Simulation summary

Formula; Space group; Case; Theory; Remark; Result
amorphous 2:1:3 indium-gallium-zinc oxide; -; "O atom (bonded to 1 In and 2 Ga; 3.71 Å from the defect) at an O vacancy holding one H (charge +1; as H on metal; the missing O was bonded to 2 In and 1 Ga; nearest metals In at 2.1 Å, In at 2.3 Å, Ga at 2.7 Å, Zn at 3.0 Å and Ga at 3.2 Å)"; r2SCAN meta-GGA; "not checked against measurements; a learned potential made the glass; includes a lasting rearrangement of the glass; without the cell's charged background, about 0.2 eV higher per unit of positive charge; with the core hole its sign may differ"; "initial-state O 1s core-level binding energy shift relative to the O average in the defect-free film 0.05 eV; ΔEB(O 1s, initial state) with respect to the same site in the defect-free cell -0.01 eV"
bixbyite In2O3; Ia-3, no. 206; tin substituting for indium complexed with magnesium substituting for indium, charge +1, spin 1/2, on the In site with 6 O at a mean 2.18 Å and the In site with 6 O at a mean 2.19 Å, about C1 symmetry, nucleus: In with 6 O at 2.16 to 2.29 Å, 2.29 Å from the atom with the most spin; PBEsol on HSE06 geometries; -; "quadrupolar coupling constant CQ of ¹¹⁵In 154 MHz; Voronoi spin population of the atom -0.004 electrons"
HfZrO4; Pc, no. 7; scandium substituting for hafnium complexed with carbon substituting for oxygen, polar orthorhombic phase, Hf and Zr in alternate (001) planes, charge +2, at a 3-fold site of O, C1 symmetry, local vibrational mode: the 2nd highest of 2, mainly a stretch of O-C; r2SCAN meta-GGA; its lab check passed, but had no case like this; "harmonic wavenumber ν̃ 903 cm^-1; harmonic vibrational wavenumber after ¹²C → ¹³C isotopic substitution of the defect's C 881 cm^-1; ¹⁸O-labelled mode wavenumber in the harmonic approximation (label replacing one ¹⁶O at 1.42 Å from the C of the defect) 888 cm^-1"
aqueous cleavage of the Hf-N bond of Hf(NH2)3-NHHf(NH2)3 (a cluster model of a nitrogen-rich nitride of Hf) by F⁻; -; 3 further explicit waters, etchant at 1 mol/L, a path on which the metal first binds the new group; ωB97M-V/SMD//B3LYP-D4; "this method missed its lab check; another path, with a much lower barrier, may be taken instead; the metal has fewer neighbors than in many solids, so may react far more easily than its film; the metal may hold too few waters; ωB97M-V's barriers on metals are below measured ones; forms with a further bridge, which can be much lower, were left out"; "maximum Gibbs energy rise from the reactants or any minimum to a later transition state at 25 °C 56.0 kJ/mol; log10 of the Eyring rate constant per bond (s⁻¹) at 25 °C and 1 M etchant 3.0"